Mo substituting for Si at the (113) twin boundary in C54 TiSi2, 1.4 solute atoms per nm², axes named a < b < c
functional: r2SCAN meta-GGA
d_min(Mo-Si): 2.62 Å
d_min(Mo-Ti): 2.65 Å
Q_Bader of solute Mo: 0.09 e
increase in normal expansion over the pure, solute-free grain boundary: 0.06 Å